Simulation summary

MGGAC predicts that SrPdAs (space group P6_3/mmc) (remark: doubtful) has a density of states within about 0.4 eV of the Fermi level of 0.422 states/eV per atom.
PBEsol+DMFT predicts that La6RuNi4Al3Sn (space group P-6m2) has a largest lasting moment of a d shell in the paramagnet of 0.077 μB and a largest instantaneous moment of a d shell of 1.508 μB.